DFT results

formula, space group, method, atomic volume [Å³ per atom]
Hf2Pt2GaBi, I-42d, PBEsol, 20.7